Simulation summary

Within PET-OMat-S (machine-learned potential), Zr2Ni3Ir in R-3m, no. 166 (remark: doubtful: the cell and its end members may not have kept one structure) is found to have an energy relative to the composition-weighted average of ZrNi2 and ZrIr2 in their Fd-3m forms of -76.37 meV/atom.
The (001) surface of AuAg in Pmma (15.0 Å film) was studied in r²SCAN (remark: doubtful), where its electronic density of states near the Fermi level (within about 0.2 eV) equals 0.273 states/eV per atom.
Within OFR2, the (101) surface of Ta3NbMn2 in P4/mmm (11.7 Å film) is found to have a work function φ of 4.00 eV.
V substituting for Mo (site 1 of 2) in Gd2Mo3O12 in P-421m (1 in 6) was studied in SCAN+rVV10, where its total spin magnetic moment of the cell equals 27 μ_B and its largest single-site spin moment (m_max) equals 6.826 μ_B.
Within HSE, BaSrCdPBi in Cmc21, no. 36 is found to have an atomic volume of 32.9 Å^3/atom.
Within PET-OMat-S (machine-learned potential), Cu3Sc2AlSiSe8 in P-4, no. 81 is found to have a θD from the mean sound velocity of 212.4 K.
The (10-10) face of α-uranium(VI) oxide in P-3m1, no. 164 (19.5 Å film) was studied in HSE, where its EA equals 5.30 eV.
Li2Ga22Ge3 in P1, no. 1 (far pair) was studied in GGA-PBEsol (remark: doubtful: the cells may differ in a second way, such as a distortion that only some of them made, so their differences needn't come from the stated change), where its binding energy Eb of the defect pair (negative for attraction) equals -0.355 eV.
A Sb-for-Nb substitution (Sb_Nb) in K3ZrNb2O9 in P-3m1, no. 164 (1 in 6) was studied in PET-OMAD-S (machine-learned potential), where its ΔE_sub equals 4.75 eV.
The (010) face of Fe2Co2Al7 in C2/m, no. 12 (11.1 Å film) was studied in HSE, where its work function φ equals 3.98 eV.
Within rVV10, a neutral missing Mo atom (Va_Mo) (site 2 of 2) in Mo2VSe6 in Cm, no. 8 (27-atom cell) is found to have an electronic density of states near the Fermi level (within about 0.4 eV) of 0.476 states/eV per atom, a total spin magnetic moment of the cell of 0.000 μ_B and a largest single-site spin moment (m_max) of 0.000 μ_B.
The (100) face of BaEu2NiO5 in Immm, no. 71 (3.8 Å film) was studied in HSE, where its largest single-site spin moment (m_max) equals 5.992 μ_B.